First-principles data

| formula | symmetry | system | measured | method | remark | E_vac − E_CBM [eV] |
|---|---|---|---|---|---|---|
| trigonal Ga2PAs (11-20) surface | P3m1 | 5.9 Å film | - | HSE06@PBE | - | 4.31 |
| trigonal HfSSe | P3m1 | freestanding sheet, 1 layer | - | PBEsol | - | 5.06 |
| cassiterite (tin dioxide) | - | (100) facet, 7.2 Å film | SnO2 (rutile, P42/mnm): electron affinity 4.5 eV (approximate, from conduction band minimum versus vacuum) | HSE06@PBE | - | 6.32 |
| w-BN | P63mc | (11-20) surface, 5.1 Å film | BN (cubic, F-43m): electron affinity -0.3 eV | HSE03 | - | 2.21 |
| Ca3BN3 | P4/mmm | (110) surface, 7.5 Å film | - | HSE06@PBE | - | 1.78 |
| CdZnSeTe | P3m1 | (11-20) surface, 8.5 Å film | - | PBEsol | - | 3.90 |
| rhombohedral InAlPAs (11-20) surface | R3m | 10.3 Å film | - | revPBE | - | 4.13 |
| In2S3 | R-3c | (0001) surface, 5.9 Å film | - | PBE0@PBE | - | 3.88 |
| chalcopyrite copper gallium diselenide (110) surface | - | 5.9 Å film | CuGaSe2 (I-42d): electron affinity 4 eV | vdW-DF2 | - | 4.63 |
| trigonal K2Sn2AsSb (11-20) surface | P3m1 | 4.3 Å film | - | PBE0@PBE | - | 1.95 |
| monoclinic Al4GeO8 (001) surface | C2/m | 22.7 Å film | - | PBEsol | - | 4.55 |
| trigonal In2GaAs3 (11-20) surface | P3m1 | 6.3 Å film | - | PBE+D3 | - | 4.47 |
| rhombohedral Si2GeSn (11-20) surface | R3m | 8.2 Å film, hydrogen-capped | - | HSE06 | - | 3.23 |
| trigonal Al3NPAs (11-20) surface | P3m1 | 7.3 Å film | - | PBEsol | - | 4.06 |
| 3R-molybdenum disulphide | - | freestanding sheet, 3 layers | MoS2 (P63/mmc): electron affinity 4 eV | RPBE | doubtful | 4.08 |
| cubic calcium fluoride (CaF2) | Fm-3m | (111) facet, 12.6 Å film | - | PBE | - | 1.31 |